DFT results

formula, symmetry, method, total (electronic + ionic) dielectric constant
SrPb2F6, Immm, r2SCAN, 20.3